crystal, space group, method, remark, result, measured
rhombohedral chromium(III) sulfide, -, r2SCAN meta-GGA, the magnetic order is undecided, maximum atomic magnetic moment μ_max 2.65 μB; μ0M 0.00 T; energy advantage of parallel spin alignment over the best alternative arrangement -21 meV per magnetic atom, "ordered moment = 1.72 μB (β, for Cr, 4.2 K, Cr I site)"
Cs2TlNiO3, P-1, r2SCAN+U, -, maximum atomic magnetic moment μ_max 1.81 μB; μ0M 0.00 T; energy advantage of parallel spin alignment over the best alternative arrangement -10 meV per magnetic atom, -
Fe6Si2B, P-62m, r2SCAN meta-GGA, -, maximum atomic magnetic moment μ_max 2.45 μB; μ0M 1.61 T; abs(P(EF)) 47 %; energy advantage of parallel spin alignment over the best alternative arrangement 61 meV per magnetic atom, -
HfVO3, R3c, r2SCAN+U, -, maximum atomic magnetic moment μ_max 2.16 μB; μ0M 0.00 T; energy advantage of parallel spin alignment over the best alternative arrangement -37 meV per magnetic atom, -
TiNb6V4O14, C2/c, r2SCAN+U, -, maximum atomic magnetic moment μ_max 2.22 μB; μ0M 0.00 T; energy advantage of parallel spin alignment over the best alternative arrangement -167 meV per magnetic atom, -
Ca2P, R-3m, r2SCAN meta-GGA, the magnetic order is undecided, maximum atomic magnetic moment μ_max 0.07 μB; μ0M 0.08 T; abs(P(EF)) 32 %, -
TiW2O6, P42/mnm, r2SCAN+U, -, maximum atomic magnetic moment μ_max 0.92 μB; μ0M 0.00 T; energy advantage of parallel spin alignment over the best alternative arrangement -46 meV per magnetic atom, -
CaCo2, Fd-3m, r2SCAN meta-GGA, -, maximum atomic magnetic moment μ_max 1.82 μB; μ0M 0.71 T; abs(P(EF)) 62 %; energy advantage of parallel spin alignment over the best alternative arrangement 61 meV per magnetic atom, -
Sc2ZrN3, P63/mmc, r2SCAN meta-GGA, -, maximum atomic magnetic moment μ_max 0.22 μB; μ0M 0.00 T; abs(P(EF)) 0.00 %; energy advantage of parallel spin alignment over the best alternative arrangement -9 meV per magnetic atom, -
TiRuO4, Cmmm, r2SCAN meta-GGA, -, maximum atomic magnetic moment μ_max 1.05 μB; μ0M 0.00 T; abs(P(EF)) 0.00 %; energy advantage of parallel spin alignment over the best alternative arrangement -84.1 meV per magnetic atom, -
Co4NiBe3GeSi, R3m, r2SCAN meta-GGA, -, maximum atomic magnetic moment μ_max 0.86 μB; μ0M 0.00 T; abs(P(EF)) 0.00 %; energy advantage of parallel spin alignment over the best alternative arrangement -36 meV per magnetic atom, -
LiCu2Mn6Te9, Imm2, r2SCAN meta-GGA, -, maximum atomic magnetic moment μ_max 4.32 μB; μ0M 0.59 T; abs(P(EF)) 100 %; energy advantage of parallel spin alignment over the best alternative arrangement 36 meV per magnetic atom, -
CeCmO4, P4/mmm, r2SCAN meta-GGA, -, maximum atomic magnetic moment μ_max 5.79 μB; μ0M 0.00 T; energy advantage of parallel spin alignment over the best alternative arrangement -14 meV per magnetic atom, -
Fe2CoRh, P4/mmm, r2SCAN meta-GGA, -, maximum atomic magnetic moment μ_max 3.26 μB; μ0M 2.15 T; abs(P(EF)) 60 %; energy advantage of parallel spin alignment over the best alternative arrangement 58 meV per magnetic atom, -
Sc4ZrAu5, P4/m, r2SCAN meta-GGA, -, maximum atomic magnetic moment μ_max 0.89 μB; μ0M 0.00 T; abs(P(EF)) 0.00 %; energy advantage of parallel spin alignment over the best alternative arrangement -5.4 meV per magnetic atom, -
ErFe2Ge2C, P4/mmm, r2SCAN meta-GGA, 4f moments left out; the magnetic order is undecided, maximum atomic magnetic moment μ_max 2.08 μB; μ0M 0.00 T; abs(P(EF)) 0.00 %; energy advantage of parallel spin alignment over the best alternative arrangement -2 meV per magnetic atom, -
Bi2MnO4, P42/mbc, r2SCAN+U, -, maximum atomic magnetic moment μ_max 4.21 μB; μ0M 0.00 T; energy advantage of parallel spin alignment over the best alternative arrangement -17 meV per magnetic atom, -
CrMoSe2S2, Pmc21, r2SCAN+rVV10, -, maximum atomic magnetic moment μ_max 1.71 μB; μ0M 0.00 T; energy advantage of parallel spin alignment over the best alternative arrangement -177 meV per magnetic atom, -
Ti2VO4, Fdd2, r2SCAN+U, -, maximum atomic magnetic moment μ_max 2.00 μB; μ0M 0.16 T; energy advantage of parallel spin alignment over the best alternative arrangement 3 meV per magnetic atom, -
Fe4As2O9, Pbam, r2SCAN+U, -, maximum atomic magnetic moment μ_max 3.94 μB; μ0M 0.00 T; energy advantage of parallel spin alignment over the best alternative arrangement -183 meV per magnetic atom, -
LiCu2GaTi2O8, Imm2, r2SCAN+U, -, maximum atomic magnetic moment μ_max 0.70 μB; μ0M 0.00 T; energy advantage of parallel spin alignment over the best alternative arrangement -1 meV per magnetic atom, -
MnFeN2, P-4m2, r2SCAN meta-GGA, -, maximum atomic magnetic moment μ_max 3.21 μB; μ0M 0.27 T; abs(P(EF)) 86 %, -
U2V2C3, C2/m, r2SCAN meta-GGA, -, maximum atomic magnetic moment μ_max 0.65 μB; μ0M 0.00 T; abs(P(EF)) 0.00 %; energy advantage of parallel spin alignment over the best alternative arrangement -14 meV per magnetic atom, -
MnFeO2, I-42d, r2SCAN+U, the magnetic order is undecided, maximum atomic magnetic moment μ_max 4.00 μB; μ0M 0.23 T; energy advantage of parallel spin alignment over the best alternative arrangement -169 meV per magnetic atom, -
CrCo20Sn2B6, Fm-3m, r2SCAN meta-GGA, -, maximum atomic magnetic moment μ_max 3.02 μB; μ0M 0.77 T; abs(P(EF)) 48 %; energy advantage of parallel spin alignment over the best alternative arrangement -9.9 meV per magnetic atom, -
Mn4FeTe5, R-3m, r2SCAN meta-GGA, -, maximum atomic magnetic moment μ_max 4.48 μB; μ0M 0.19 T; energy advantage of parallel spin alignment over the best alternative arrangement -122 meV per magnetic atom, -
Ba3SrHgMn2O9, P321, r2SCAN+U, -, maximum atomic magnetic moment μ_max 2.62 μB; μ0M 0.00 T; energy advantage of parallel spin alignment over the best alternative arrangement -10.4 meV per magnetic atom, -
Ni3O4, Cmmm, r2SCAN+U, -, maximum atomic magnetic moment μ_max 1.66 μB; μ0M 0.00 T; energy advantage of parallel spin alignment over the best alternative arrangement -105.4 meV per magnetic atom, -
BaTi2VCo3Sb4, R3m, r2SCAN meta-GGA, -, maximum atomic magnetic moment μ_max 0.60 μB; μ0M 0.00 T; abs(P(EF)) 8 %, -
Ti2OTe2, I4/mmm, r2SCAN+D4, -, maximum atomic magnetic moment μ_max 0.49 μB; μ0M 0.00 T; energy advantage of parallel spin alignment over the best alternative arrangement -24 meV per magnetic atom, -
CaMn4O5, I-4, r2SCAN+U, -, maximum atomic magnetic moment μ_max 3.98 μB; μ0M 0.00 T; energy advantage of parallel spin alignment over the best alternative arrangement -139 meV per magnetic atom, -
Ni9Pt, I4/mmm, r2SCAN meta-GGA, -, maximum atomic magnetic moment μ_max 0.88 μB; μ0M 0.73 T; abs(P(EF)) 78 %, -